Mn3S2Se (Immm) | PET-OMat-S (machine-learned potential) | G_VRH: 39.73 GPa | VRH Young's modulus: 82.09 GPa
AlInSbAs (P3m1) | PBEsol (remark: doubtful: the k-mesh, or the interpolation on it, may be too coarse) | K0: 53 GPa
Zr5HfN6 (P-1), substitutional scandium impurity at the zirconium site (site 2 of 3), 1 in 10 | PBEsol | unit-cell edge length a: 3.207 Å | b-axis lattice constant: 5.553 Å | c-axis lattice parameter: 8.489 Å | ⟨dNN⟩ (dopant site, 6-fold coordination): 2.262 Å | change in average atomic volume: -0.469 %
Al, (311) slab, about 11 Å thick | PBEsol | unit-cell edge length a: 2.839 Å | b-axis lattice constant: 9.415 Å | average nearest-neighbour interatomic distance: 2.811 Å | thickness excluding van der Waals radii: 9.619 Å
VTiSiGe (Pm), substitutional zinc impurity at the germanium site, under -0.8% of biaxial strain in the (010) plane (on the ordered crystal's own axes), 1 in 6 | PBE (remark: doubtful: it includes the strain energy of another functional's geometry) | energy of substitution: -0.02 eV
ZnCdTe2 (P3m1), (11-20)-oriented surface, 9.0 Å film | PBE | specific surface energy: 0.16 J/m²
ZrHfCN (R3m), neutral zirconium monovacancy, 28-atom cell | PBE | electronic density of states near the Fermi level (within about 0.4 eV): 0.163 states/eV per atom
CdSb (Pbca), (001)-oriented surface, 12.8 Å film | WC | specific surface energy: 0.35 J/m²
PtSnS2Se2 (Pm), nanosheet, 3 layers | HSE06@PBE | theoretical energy gap: 1.27 eV
Al2LiNaO4 (C2/m), (010)-oriented surface, 7.1 Å film | PBEsol | specific surface energy: 1.84 J/m²
Ge6STe5 (P1), Ga substituting for Ge (site 1 of 6), 1 in 12 | PBEsol | energy of substitution: -0.10 eV
Zn2SSe (P3m1), Li substituting for Zn (next to 3 S and 1 Se), 25% Li | PBE | theoretical maximum gap around the Fermi energy: 1.802 eV | theoretical gap between the highest occupied and lowest unoccupied levels: 0.000 eV
ZrO2 (P4_2/nmc), (101)-oriented surface, 5.9 Å film | PET-MAD-S 1.6 (machine-learned potential) | specific surface energy: 1.22 J/m² [expt.: ZrO2 (tetragonal, P42/nmc): mean surface energy 0.9 J/m² (nanostructure, surface enthalpy, nanocrystalline samples, area from XRD crystallite size, oxide melt solution calorimetry)]
Al4TeSeS2 (P3m1), substitutional tin impurity at the aluminum site (site 3 of 4), 1 in 16 | MACE-MPA-0+D3(BJ) (machine-learned potential) | energy of substitution: 0.87 eV
D022 Ni3Cr, (100)-oriented surface, 6.9 Å film | PBEsol (remark: not the ground state) | magnetization M: 0.37 μB per atom
ZrTe2 (P-3m1), neutral zirconium monovacancy, 27-atom cell | PBE+D3(BJ) | electronic density of states near the Fermi level (within about 0.4 eV): 0.367 states/eV per atom
Pt4Ru (I4/mmm), neutral platinum antisite on the ruthenium site, 25-atom cell, Pt-rich | PBEsol (remark: doubtful: it includes the strain energy of another functional's geometry) | defect formation enthalpy ΔHf: 0.10 eV
AlMoB (C2/c) | vdW-DF-cx | electronic density of states near the Fermi level (within about 0.4 eV): 0.231 states/eV per atom
ScIn3C3 (P-6m2), (11-20) surface, 3.8 Å film | r2SCAN | electronic density of states near the Fermi level (within about 0.2 eV): 0.505 states/eV per atom
PrZn3Si2 (P6/mmm) | PET-OMat-S (machine-learned potential) | volume per atom: 18.3 Å³/atom
NiAg2Al3 (P4/mmm), (110) surface, 6.3 Å film | LDA (remark: doubtful: it includes the strain energy of another functional's geometry) | specific surface energy: 1.44 J/m²
PtCu (P4/mmm), (110)-oriented surface, 9.8 Å film | PBE | theoretical energy gap: 0.00 eV
PbSc2, (10-10) slab, about 9 Å thick | PBEsol | electronic density of states near the Fermi level (within about 0.2 eV): 1.600 states/eV per atom
Ti4C2TeSe3 (Amm2) | rev-vdW-DF2 | mean bond length at the Se site for 4-fold coordination: 2.642 Å